First-principles data

r2SCAN meta-GGA run on Li3RhF6 (R-3) finished: bulk modulus K = 57 GPa